Calculated properties

compound & symmetry & system & method & remark & result \\
\hline
intermetallic Y$_5$IrZn$_4$ & P4/mmm & (110) surface plane, film 4.9 angstroms in thickness & HSE12 & - & electronic density of states near the Fermi level (within about 0.2 eV) 0.736 states/eV per atom \\
InTeS & Cmcm & (110) surface plane, film 11.3 angstroms in thickness & PBEsol & - & electronic density of states near the Fermi level (within about 0.2 eV) 0.220 states/eV per atom \\
intermetallic Y$_3$Rh$_2$Au$_3$ & P-62m & (10-10) surface plane, film 12.3 angstroms in thickness & HSE06 & - & electronic density of states near the Fermi level (within about 0.2 eV) 0.363 states/eV per atom \\
orthorhombic Mo$_2$C & - & (110) surface plane, film 7.4 angstroms in thickness & HISS & - & electronic density of states near the Fermi level (within about 0.2 eV) 0.477 states/eV per atom \\
intermetallic TiNi$_2$Cu & P4/mmm & (110) surface plane, film 8.6 angstroms in thickness & vdW-DF3-opt1 & - & electronic density of states near the Fermi level (within about 0.2 eV) 0.515 states/eV per atom \\
intermetallic RuNi$_4$ & Immm & (001) surface plane, film 12.4 angstroms in thickness & r2SCAN & - & electronic density of states near the Fermi level (within about 0.2 eV) 1.285 states/eV per atom \\
intermetallic La$_2$Ir & P-3m1 & - & MGGAC & - & electronic density of states near the Fermi level (within about 0.2 eV) 0.777 states/eV per atom; avg. Fermi velocity v$_F$ 3.949 10⁵ m/s \\
intermetallic YNi$_4$Ga$_2$Al & R-3m & (10-10) surface plane, film 3.5 angstroms in thickness & HSE06 & doubtful & electronic density of states near the Fermi level (within about 0.2 eV) 0.324 states/eV per atom \\
intermetallic Ti$_4$RuPd & P4/mmm & (101) surface plane, film 11.7 angstroms in thickness & PBEsol & - & electronic density of states near the Fermi level (within about 0.2 eV) 0.907 states/eV per atom \\
SnNi$_6$TeSe & I4mm & (100) surface plane, film 5.6 angstroms in thickness & LDA & doubtful: the cells may differ in a second way, such as a distortion that only some of them made, so their differences needn't come from the stated change & electronic density of states near the Fermi level (within about 0.2 eV) 0.789 states/eV per atom \\
intermetallic RhNi$_4$ & I4/mmm & (110) surface plane, film 7.2 angstroms in thickness & HSE06 & doubtful: the run may have ended in a false, metastable or unconverged electronic or spin state & electronic density of states near the Fermi level (within about 0.2 eV) 0.306 states/eV per atom; spin polarization near the Fermi level -31.54 %; maximum spin magnetic moment on a single atom 1.194 μ_B \\
intermetallic Ti$_2$NbZn$_3$ & P4/mmm & - & r2SCAN & - & electronic density of states near the Fermi level (within about 0.2 eV) 0.866 states/eV per atom \\
intermetallic Ir$_4$Co$_5$ & I4/mmm & (100) surface plane, film 7.7 angstroms in thickness & r²SCAN+rVV10 & - & electronic density of states near the Fermi level (within about 0.2 eV) 1.126 states/eV per atom; spin polarization near the Fermi level -28.33 %; maximum spin magnetic moment on a single atom 2.157 μ_B \\
intermetallic Ta$_2$WCu & - & (110) thin film, thickness ≈ 9 Å, Pt substituted for the outermost Cu & HSE06 & - & electronic density of states near the Fermi level (within about 0.2 eV) 0.626 states/eV per atom \\
intermetallic CoAg$_2$Cu$_3$ & P-3m1 & - & HSE06 & doubtful: the cells may be in different spin or electronic states, so their differences needn't come from the stated change & electronic density of states near the Fermi level (within about 0.2 eV) 0.255 states/eV per atom; spin polarization near the Fermi level -12.75 %; maximum spin magnetic moment on a single atom 1.898 μ_B \\
WTaCN & P-6m2 & (11-20) surface plane, film 5.8 angstroms in thickness & r²SCAN+SOC & - & electronic density of states near the Fermi level (within about 0.2 eV) 0.520 states/eV per atom \\
intermetallic Ni$_3$CuSn$_3$ & Cm & (010) surface plane, film 6.1 angstroms in thickness & r²SCAN+rVV10 & - & electronic density of states near the Fermi level (within about 0.2 eV) 0.600 states/eV per atom \\
intermetallic CuIn$_5$ & I4/mcm & (100) surface plane, film 10.4 angstroms in thickness & HSE06 & - & electronic density of states near the Fermi level (within about 0.2 eV) 0.386 states/eV per atom \\
intermetallic Y$_3$Sc$_2$ & R-3m & (11-20) surface plane, film 5.1 angstroms in thickness & rMS-RPBEl & - & electronic density of states near the Fermi level (within about 0.2 eV) 2.418 states/eV per atom \\
Zr3S & Cmcm & (010) surface, 5.0 Å film & r2SCAN & - & electronic density of states near the Fermi level (within about 0.2 eV) 1.210 states/eV per atom \\
LaSnO & - & (100) film, about 10 Å thick (on the ordered crystal's own axes), with Lu for the outermost La & PBEsol & - & electronic density of states near the Fermi level (within about 0.2 eV) 0.225 states/eV per atom \\
intermetallic NbAu$_2$ & Cmcm & (001) surface plane, film 7.2 angstroms in thickness & r2SCAN & - & electronic density of states near the Fermi level (within about 0.2 eV) 0.655 states/eV per atom \\
intermetallic Ca$_2$Ir$_2$In & P4/mbm & - & HSE12s & - & electronic density of states near the Fermi level (within about 0.2 eV) 0.189 states/eV per atom \\
intermetallic CaIrSn & P-62m & (10-10) surface plane, film 18.6 angstroms in thickness & r2SCAN & - & electronic density of states near the Fermi level (within about 0.2 eV) 0.423 states/eV per atom \\
layered perovskite VSr$_2$O$_4$ & - & (001) surface plane, film 12.6 angstroms in thickness & r2SCAN & - & electronic density of states near the Fermi level (within about 0.2 eV) 0.337 states/eV per atom; spin polarization near the Fermi level 97.93 %; maximum spin magnetic moment on a single atom 0.985 μ_B \\
V-phase AlSc$_2$Si$_2$ & - & (100) surface plane, film 13.1 angstroms in thickness & BLYP & - & electronic density of states near the Fermi level (within about 0.2 eV) 0.492 states/eV per atom \\
lanthanum platinum arsenide LaPtAs & I4$_1$md & - & TM & - & electronic density of states near the Fermi level (within about 0.2 eV) 0.504 states/eV per atom \\
rutile VO$_2$ & P4$_2$/mnm & - & r²SCAN-L & - & electronic density of states near the Fermi level (within about 0.2 eV) 0.495 states/eV per atom; spin polarization near the Fermi level 99.95 %; maximum spin magnetic moment on a single atom 1.077 μ_B \\
intermetallic TaPt$_5$ & - & (110) thin film, ≈14-Å-thick layer, film plane {311} in the underlying cubic frame, outermost Pt exchanged for Pd & HSE06 & - & electronic density of states near the Fermi level (within about 0.2 eV) 0.420 states/eV per atom \\
intermetallic Ba$_5$Ca & Amm2 & - & LDA & doubtful: it relaxed to a cell whose proportions differ from the given one's by over 8% & electronic density of states near the Fermi level (within about 0.2 eV) 1.143 states/eV per atom \\
InAu2Sb & P-6m2 & (11-20) surface, 4.3 Å film & LDA & doubtful & electronic density of states near the Fermi level (within about 0.2 eV) 0.570 states/eV per atom \\
intermetallic NbV$_5$W$_4$ & P4/mmm & (110) surface plane, film 6.5 angstroms in thickness & r2SCAN & doubtful & electronic density of states near the Fermi level (within about 0.2 eV) 1.075 states/eV per atom \\